First-principles data

Within HSE06 on r2SCAN geometries, a Ga atom (bonded to 4 O; 3.96 Å from the defect) at an O vacancy holding two H (charge 0; as two H on metals; the missing O was bonded to 2 Ga and 1 Zn; nearest metals Ga at 1.9 Å, Zn at 2.1 Å, Ga at 2.5 Å, Ga at 3.1 Å and Zn at 3.4 Å) in amorphous form of InGaZnO<sub>4</sub> (remark: such values missed their lab check; a learned potential made the glass) is found to have a quadrupole coupling C_Q of ⁷¹Ga of 16.6 MHz.
A Ga atom (bonded to 4 O; 2.96 Å from the defect) at interstitial H (charge -1; as a hydroxyl; nearest metals Zn at 2.5 Å, Zn at 2.6 Å, Ga at 2.7 Å, In at 2.8 Å and Ga at 3.0 Å) in amorphous In-Ga-Zn oxide (In:Ga:Zn = 2:1:1) was studied in LAK on r2SCAN geometries (remark: such values missed their lab check; a learned potential made the glass; the structure isn't a minimum in HSE06; metals trap two of the electrons, and in HSE06 such forms are almost never as stable as charge +1; includes a lasting rearrangement of the glass), where its quadrupole coupling C_Q of ⁷¹Ga equals 12.0 MHz.